Simulation summary

r2SCAN+U predicts that Rb5Ti2F12 (P1) has an average Rb Bader charge of 0.92 e, an average Ti Bader charge of 2.38 e and an average F Bader charge of -0.78 e.
r2SCAN predicts that rhombohedral In₂La₆NiRu (R3̄, No. 148) has a magnitude of the Ru quadrupole coupling constant of 8.91 MHz, a frequency of the uppermost Ru NQR line of 2.67 MHz, an In-site Vzz of -2.92 ×10²¹ V/m², an In quadrupolar asymmetry parameter ηQ of 0.00, a magnitude of the In quadrupole coupling constant of 54.4 MHz and a frequency of the uppermost In NQR line of 9.07 MHz.
r2SCAN gives monoclinic NpO₆Rb₂Y₂ (C2/m, No. 12) a computed minimum direct energy gap of 1.62 eV and a computed band gap with SOC of 1.48 eV.
r2SCAN gives tetragonal GeNi₅P (P4/mmm, No. 123) a mean Bader atomic volume of nickel of 10.7 Å^3, a mean Bader atomic volume of germanium of 12.8 Å^3 and a mean Bader atomic volume of phosphorus of 12.5 Å^3.
HSE06 gives trigonal Ba₃Mn₂O₉Pu (P3̄m1, No. 164) a computed spin-resolved band gap (one channel) of 4.10 eV.
r2SCAN predicts that Cu2ZrSi (Cmcm) has a reflectivity at 450 nm of 48 %, a reflectivity at 550 nm of 52 %, a reflectivity at 633 nm of 54 % and a reflectivity at 650 nm of 55 %.
r2SCAN gives orthorhombic Ca₆N₂Sn₃Sr (Cmmm, No. 65) a DOS at EF with SOC of 0.13 per eV per atom.
r2SCAN predicts that trigonal C₂Ga₂Ti₃V (P3m1, No. 156) has an elastic stiffness constant C11 of 307 GPa, an elastic stiffness constant C12 of 68.4 GPa, an elastic stiffness constant C13 of 93.9 GPa, an elastic stiffness constant C33 of 292 GPa, an elastic stiffness constant C44 of 124 GPa and an elastic stiffness constant C14 of -2.3 GPa.
r2SCAN+rVV10 predicts that trigonal Bi₄S₇Sn (P3̄m1, No. 164) has an elastic stiffness constant C11 of 95.2 GPa, an elastic stiffness constant C12 of 28.1 GPa, an elastic stiffness constant C13 of 21.2 GPa, an elastic stiffness constant C33 of 39.5 GPa, an elastic stiffness constant C44 of 19.6 GPa and an elastic stiffness constant C14 of 9.9 GPa.
r2SCAN predicts that orthorhombic CuFe₂Ge₂ (Pmma, No. 51) has a 4p-projected electron count per Ge site in the occupied bands of 3.0 and an EF-referenced center of mass of the occupied Ge 4p partial DOS of -3.89 eV.
HSE06 gives orthorhombic C₅H₉LuN₂O₈ (C222₁, No. 20) a computed E_gap of 6.3 eV.
r2SCAN gives monoclinic NaS₄TiV (Cm, No. 8) an energy above hull (E_hull) of 0.0 meV per atom, a cohesion energy of 4.60 eV per atom and a crystallographic density Dx of 2.92 g/cm3.
r2SCAN+rVV10 gives hexagonal Bi₃Ca₅ (P6₃/mcm, No. 193) a NN Ca–Bi separation of 3.13 Å.
r2SCAN gives hexagonal AgDySn (P6₃mc, No. 186) a reflectivity at 450 nm of 47 %, a reflectivity at 550 nm of 55 %, a reflectivity at 633 nm of 58 % and a reflectivity at 650 nm of 57 %.
r2SCAN+U predicts that triclinic Ag₂AuCl₈Np (P1̄, No. 2) has an Au-projected spin moment magnitude from a calculation with spin-orbit coupling of 0.41 μB and a Np-projected spin moment magnitude from a calculation with spin-orbit coupling of 2.72 μB.
r2SCAN gives monoclinic IrLi₃O₄ (C2/m, No. 12) a mean Bader atomic volume of lithium of 2.9 Å^3, a mean Bader atomic volume of iridium of 11.4 Å^3 and a mean Bader atomic volume of oxygen of 12.9 Å^3.
r2SCAN predicts that orthorhombic AsRhTi (Pnma, No. 62) has a 4p-projected electron count per As site in the occupied bands of 3.7 and an EF-referenced center of mass of the occupied As 4p partial DOS of -4.92 eV.
r2SCAN predicts that NiZnSn (F-43m) has an ε2^inter(3 eV) of 21 and an ε2^inter(5 eV) of 6.3.
r2SCAN gives monoclinic NbPt₅Ti₆ (P2/m, No. 10) a resistivity–mean free path product along the worst axis of 31.3 ×10⁻¹⁶ Ω m².
r2SCAN predicts that SrVTeO6 (P-31c) has a V-projected spin moment magnitude from a calculation with spin-orbit coupling of 0.77 μB.
r2SCAN+rVV10 shifted to the HSE06 gap predicts that monoclinic LaTb₂Te₆Tl₃ (C2/m, No. 12) (remark: 4f levels left out) has a computed energy difference ΔE (absorption onset minus band gap) of 1.31 eV, a direct-transition absorption onset at α = 10 × 10⁴ cm⁻¹ of 2.93 eV, an absorption coefficient at 589 nm from direct transitions of 0.023 per μm and an ideal solar conversion efficiency of a 0.5 micron thick PV cell without phonon-assisted absorption of 5.5 %.
r2SCAN+rVV10 gives tetragonal AtPZn₂ (I4̄2d, No. 122) an E(VB) − E(VB−1) of 0.00 eV.
r2SCAN predicts that monoclinic In₅La₄Ru₂ (P2/m, No. 10) has a reflectivity at 450 nm of 52 %, a reflectivity at 550 nm of 56 %, a reflectivity at 633 nm of 60 % and a reflectivity at 650 nm of 61 %.
r2SCAN+U+rVV10 gives trigonal Cl₆RuV (P31m, No. 157) a formation energy of -1.1 eV per atom.
r2SCAN gives monoclinic As₂LiNa₂ (C2/m, No. 12) a formation energy of -0.6 eV per atom.
r2SCAN predicts that cubic CrPt₇ (Fm3̄m, No. 225) has a Cr magnetic moment of 3.33 μB.
r2SCAN predicts that orthorhombic AuBa₈IrPt₂ (Cmmm, No. 65) has an ε2^inter(0.5 eV) of 15, an ε2^inter(0.75 eV) of 28, an ε2^inter(1 eV) of 24, an ε2^inter(1.25 eV) of 19, an ε2^inter(1.5 eV) of 16 and an ε2^inter(2 eV) of 8.5.
r2SCAN+rVV10 shifted to the HSE06 gap gives triclinic BiF₆O₂ (P1̄, No. 2) a n∞ of 1.74, an ion-clamped dielectric constant of 3.03, an index of refraction at 589 nm of 1.83, a long-wavelength refractive-index anisotropy of 0.326, a birefringence (λ = 589 nm) of 0.438 and an Abbe value of 9.5.
r2SCAN+rVV10 gives orthorhombic F₃OOs (Cmcm, No. 63) a SOC-corrected cohesive energy of 4.52 eV per atom.
r2SCAN predicts that rhombohedral F₁₂Fr₂MgZn₃ (R3̄m, No. 166) has a Zn-projected spin moment magnitude from a calculation with spin-orbit coupling of 0.23 μB and a total ms (with SOC) of 1.99 μB per formula unit.
r2SCAN gives WRuP (Pnma) a CIE 1976 lightness of 79, a CIELAB a* (+ red, − green) of -4, a b* value of 3 and a colour coordinate C* (CIELAB) of 5.
r2SCAN+rVV10 gives orthorhombic Ra(OH)₂·H₂O (Pmc2₁, No. 26) a mh* (∥ a) of 1.1 mₑ, a c-axis hole effective mass of 2.1 mₑ and a b-axis hole effective mass of 4.1 mₑ.